DFT-r2SCAN gives hydrogen at an interstitial site in TaWTcC2N [No. 38] a binding energy of one added H atom of -0.86 eV, a volume that one added H atom takes up of 2.4 Å³ and a change of the cell's net moment with one H atom added of 0.00 μB.
DFT-r2SCAN predicts that interstitial H in PdIn3 [Cmcm] has a binding energy of one added H atom of -0.76 eV, a volume that one added H atom takes up of 7.8 Å³ and a change of the cell's net moment with one H atom added of 0.00 μB.
DFT-r2SCAN predicts that hydrogen at an interstitial site in B20 cobalt monosilicide [No. 198] has a binding energy of one added H atom of -1.09 eV, a volume that one added H atom takes up of 2.7 Å³ and a change of the cell's net moment with one H atom added of 0.00 μB.
DFT-r2SCAN predicts that hydrogen at an interstitial site in CaSmAlGeO6 [No. 7] (remark: 4f moments left out) has a binding energy of one added H atom of -3.32 eV, a volume that one added H atom takes up of 13.7 Å³ and a change of the cell's net moment with one H atom added of 1 μB.
DFT-r2SCAN gives interstitial H in La12TiPd12Sn11 [Amm2] a binding energy of one added H atom of 0.94 eV, a volume that one added H atom takes up of 1.9 Å³ and a change of the cell's net moment with one H atom added of 0.84 μB.
DFT-r2SCAN predicts that interstitial H in half-Heusler HfCoSb [F-43m] has a binding energy of one added H atom of -1.32 eV, a volume that one added H atom takes up of 3.2 Å³ and a change of the cell's net moment with one H atom added of 0.00 μB.
DFT-r2SCAN predicts that hydrogen at an interstitial site in Y5Pd2Cu2 [No. 139] (remark: in a cell of 18 atoms) has a binding energy of one added H atom of 1.15 eV and a volume that one added H atom takes up of 1.7 Å³.
DFT-r2SCAN predicts that interstitial H in Ru3Rh2ZnSi4 [C2/m] (remark: in a cell of 20 atoms) has a binding energy of one added H atom of -1.45 eV and a volume that one added H atom takes up of 6.5 Å³.
r²SCAN+rVV10 predicts that hydrogen at an interstitial site in tantalum tetratelluride [No. 124] has a binding energy of one added H atom of -0.48 eV, a volume that one added H atom takes up of 3.2 Å³ and a change of the cell's net moment with one H atom added of 0.00 μB.
BEEF-vdW predicts that hydrogen at an interstitial site in Y7Pd2Au [No. 36] has a binding energy of one added H atom of 0.84 eV, a volume that one added H atom takes up of 3.6 Å³ and a change of the cell's net moment with one H atom added of -1.64 μB.
DFT-r2SCAN predicts that hydrogen at an interstitial site in SrB12O19 [No. 31] has a binding energy of one added H atom of -3.19 eV, a volume that one added H atom takes up of 6.1 Å³ and a change of the cell's net moment with one H atom added of 1 μB.
DFT-r2SCAN gives hydrogen at an interstitial site in Si2B2O7 [No. 14] a binding energy of one added H atom of -3.02 eV, a volume that one added H atom takes up of 7.7 Å³ and a change of the cell's net moment with one H atom added of 1 μB.
DFT-r2SCAN predicts that hydrogen at an interstitial site in Zr3Ni3Sb4 [No. 220] has a binding energy of one added H atom of -1.06 eV, a volume that one added H atom takes up of 3.9 Å³ and a change of the cell's net moment with one H atom added of 0.00 μB.
DFT-r2SCAN gives hydrogen at an interstitial site in ScMg5 [No. 164] (remark: in a cell of 12 atoms) a binding energy of one added H atom of 0.24 eV and a volume that one added H atom takes up of 1.8 Å³.
DFT-r2SCAN predicts that hydrogen at an interstitial site in ScZr2NbN4 [No. 194] has a binding energy of one added H atom of -1.39 eV, a volume that one added H atom takes up of 2.6 Å³ and a change of the cell's net moment with one H atom added of 0.00 μB.
DFT-r2SCAN predicts that interstitial H in MgAl3B3O10 [P-1] has a binding energy of one added H atom of -3.84 eV, a volume that one added H atom takes up of 4.2 Å³ and a change of the cell's net moment with one H atom added of 1 μB.
DFT-r2SCAN gives hydrogen at an interstitial site in CsCl-type IrAl a binding energy of one added H atom of -1.51 eV, a volume that one added H atom takes up of 5.1 Å³ and a change of the cell's net moment with one H atom added of 0.82 μB.
DFT-PBEsol predicts that hydrogen at an interstitial site in half-Heusler titanium cobalt antimonide has a binding energy of one added H atom of -1.05 eV, a volume that one added H atom takes up of 3.1 Å³ and a change of the cell's net moment with one H atom added of 0.00 μB.
DFT-r2SCAN gives hydrogen at an interstitial site in HfRuIrIn [No. 186] a binding energy of one added H atom of 0.41 eV, a volume that one added H atom takes up of 1.7 Å³ and a change of the cell's net moment with one H atom added of -2.95 μB.
DFT-r2SCAN predicts that hydrogen at an interstitial site in Ti3N [No. 182] has a binding energy of one added H atom of 0.76 eV, a volume that one added H atom takes up of -0.1 Å³ and a change of the cell's net moment with one H atom added of 0.00 μB.
DFT-r2SCAN predicts that hydrogen at an interstitial site in MgGa2N2 [No. 156] (remark: may include the filling of a band) has a binding energy of one added H atom of -1.50 eV.
DFT-r2SCAN gives hydrogen at an interstitial site in Tb13Mg45Si [No. 160] (remark: 4f moments left out) a binding energy of one added H atom of 1.20 eV, a volume that one added H atom takes up of 1.7 Å³ and a change of the cell's net moment with one H atom added of 0.00 μB.
DFT-r2SCAN predicts that hydrogen at an interstitial site in Er3Ni7B2 [No. 194] (remark: 4f moments left out) has a binding energy of one added H atom of 0.02 eV, a volume that one added H atom takes up of 3.8 Å³ and a change of the cell's net moment with one H atom added of 0.00 μB.
DFT-r2SCAN predicts that hydrogen at an interstitial site in Mo3ReSi8 [No. 6] has a binding energy of one added H atom of -1.36 eV, a volume that one added H atom takes up of 3.5 Å³ and a change of the cell's net moment with one H atom added of 0.00 μB.
DFT-r2SCAN predicts that hydrogen at an interstitial site in Y10Pt5Bi [No. 97] has a binding energy of one added H atom of 1.18 eV, a volume that one added H atom takes up of 0.0 Å³ and a change of the cell's net moment with one H atom added of 0.68 μB.
r²SCAN+U gives hydrogen at an interstitial site in Fe2GaV3O12 [No. 63] a binding energy of one added H atom of 0.47 eV, a volume that one added H atom takes up of 4.9 Å³ and a change of the cell's net moment with one H atom added of 1 μB.
DFT-r2SCAN gives hydrogen at an interstitial site in Ti2VN3 [No. 71] a binding energy of one added H atom of -2.21 eV, a volume that one added H atom takes up of 4.2 Å³ and a change of the cell's net moment with one H atom added of 0.56 μB.
DFT-r2SCAN gives hydrogen at an interstitial site in Ta6MoN7 [No. 189] a binding energy of one added H atom of -0.89 eV, a volume that one added H atom takes up of 1.8 Å³ and a change of the cell's net moment with one H atom added of 0.00 μB.
DFT-r2SCAN predicts that hydrogen at an interstitial site in TiTa4C5 [No. 166] has a binding energy of one added H atom of -1.30 eV, a volume that one added H atom takes up of 2.6 Å³ and a change of the cell's net moment with one H atom added of 0.00 μB.
DFT-r2SCAN gives hydrogen at an interstitial site in Th7Ni3 [No. 186] a binding energy of one added H atom of 0.52 eV, a volume that one added H atom takes up of 1.6 Å³ and a change of the cell's net moment with one H atom added of 0.00 μB.
DFT-r2SCAN gives interstitial H in KAuIn3Pb [Cmcm] a binding energy of one added H atom of -0.44 eV, a volume that one added H atom takes up of 8.3 Å³ and a change of the cell's net moment with one H atom added of 0.00 μB.
DFT-r2SCAN predicts that hydrogen at an interstitial site in AlZr2Ti2TaN6 [No. 12] has a binding energy of one added H atom of -1.52 eV, a volume that one added H atom takes up of 3.9 Å³ and a change of the cell's net moment with one H atom added of 0.00 μB.